Computed values

When a single Sb adatom on bare TiN(100) (unreacted with the surface) is calculated with RPBE (remark: the same calculation in r2SCAN+rVV10 missed its lab check), the binding energy against the free atom (positive if bound) is 1.85 eV. When the 28 In atoms in amorphous oxide with a metal composition of In:Ga:Zn = 2:2:1 (defect-free quenched configuration #4) is calculated with LAK on r2SCAN geometries (remark: such values missed their lab check, which had only other elements; a learned potential made the glass), the mean size of the quadrupole coupling C_Q of ¹¹⁵In (over all) is 227 MHz, the mean size of the quadrupole coupling C_Q of ¹¹⁵In (over the 14 bonded to 5 O) is 219 MHz and the mean size of the quadrupole coupling C_Q of ¹¹⁵In (over the 12 bonded to 6 O) is 227 MHz. When an adlayer of CH3 on Rh(111) (1.01 nm² cell) is calculated with rev-vdW-DF2 (remark: a forced packing, past saturation), the work function (10.9 per nm²) is 4.52 eV, the mean Bader charge per adsorbate (10.9 per nm²) is -0.17 e, the work function (11.9 per nm²) is 4.26 eV and the mean Bader charge per adsorbate (11.9 per nm²) is -0.16 e. We ran r2SCAN meta-GGA on As on Si's site next to C on Si's site in diamond cubic Si (Fd-3m) (in its lowest form at each charge) (remark: the pair may not be bound) and found that its relaxation volume (charge +1, Fermi level at the valence band top) is -20.6 Å³, its relaxation volume (charge +1, Fermi level at the conduction band bottom) is -23.4 Å³, its slope of the formation energy with tensile biaxial strain in the (001) plane (charge +1, Fermi level at the valence band top) is 158 meV/%, its slope of the formation energy with tensile strain under uniaxial stress along [110] (charge +1, Fermi level at the valence band top, minimum over orientations) is 68 meV/% and its slope of the formation energy with tensile strain under uniaxial stress along [110] (charge +1, Fermi level at the valence band top, maximum over orientations) is 79 meV/%. When an In atom (bonded to 6 O at 2.11 to 2.29 Å) in a-InGaZnO4 (defect-free quenched configuration #8) is calculated with HSE06 on r2SCAN geometries (remark: such values missed their lab check, which had only other elements; a learned potential made the glass), the quadrupole coupling C_Q of ¹¹⁵In is -197 MHz. When SiPh(OMe)3 adsorbed on amorphous SiO2 with 4.1 Si-CH3 per nm² (molecularly adsorbed at 0.69 per nm²) is calculated with r2SCAN+rVV10 (remark: not checked against measurements; one small patch, and a learned potential made the glass), the adsorption energy (negative if bound) is -0.86 eV. We ran ωB97X-D3(BJ) on the gas-phase abstraction Mo(PhEt)2 + OH → Mo(cyclo[C(CHCH3)CHCHCHCHCH])(PhEt) + H2O (PhEt: ethylbenzene) and found that its C-H distance (reacting bond in the first reactant) is 1.10 Å, its C-H Mayer bond order (reacting bond in the first reactant) is 0.94, its Hirshfeld charge on the Mo in the first reactant is 0.24 e and its Hirshfeld charge on the C at the reaction site in the first reactant is -0.07 e. We ran PBEsol on HSE06 geometries on F_i in zincblende Si0.5Ge0.5 (an ordered alloy, charge 0, spin 1/2, about Cs symmetry, nucleus: Ge with 4 Si at 2.38 to 2.41 Å, 3.26 Å from the atom with the most spin) (remark: this charge is never the stable one) and found that its net spin on the atom (in its Voronoi cell) is 0.016 electrons. We ran RPBE//rev-vdW-DF2 on SiI/ScSi(010) (Sc/Si-terminated, axis convention c < a < b) (remark: the same calculation in rev-vdW-DF2 missed its lab check; the program warned about an electronic state; some starts fell apart, so it may be short-lived) and found that its formation energy (against SiH4(g), HI(g) and H2(g)) is -1.72 eV. When an O vacancy with added F near the interface of amorphous Al2O3 on amorphous InGaZnO4 (0.2 Å into the amorphous InGaZnO4 from interface 1) is calculated with HSE06 hybrid DFT (remark: one site in one model; a lower structure may be missing; includes a wider rearrangement of the stack; not checked against measurements), the binding energy (positive if bound) relative to interstitial F 6.3 Å into the amorphous InGaZnO4 (Fermi level at the CBM of amorphous InGaZnO4) is 1.74 eV. When the recoil ejection of Br from the surface of initially bare Mo(110), then modified (added Br: 4.8 per nm²) (kick along the outward normal to the Br atom, which has 3 Br-Mo bonds to the surface and is outermost, 0.84 nm² cell at 0 K) is calculated with r2SCAN molecular dynamics (remark: this method missed its lab check on differences between elements' cohesive energies; the fragment may still share charge with the slab where its flight was stopped; from the kinematics of one elastic head-on hit from behind, so not a sputtering threshold), the minimum He ion energy to give the threshold recoil is 23.3 eV, the minimum Ne ion energy to give the threshold recoil is 6.57 eV, the minimum Ar ion energy to give the threshold recoil is 4.76 eV, the minimum Kr ion energy to give the threshold recoil is 4.23 eV, the minimum Xe ion energy to give the threshold recoil is 4.50 eV and the minimum electron energy to give the threshold recoil is 136 keV. When the reaction Mo(CO)6 → Mo(CO)5* + CO on amorphous HfO2 with 6.7 OH/nm² (1.19 nm² surface unit cell) is calculated with optB88-vdW//r2SCAN+rVV10 (remark: r2SCAN+rVV10 missed its lab check on barriers; one patch of a glass that a learned potential made), the activation barrier (from the adsorbed state) is 1.09 eV and the transition-state energy (relative to the separated reactants) is 0.26 eV.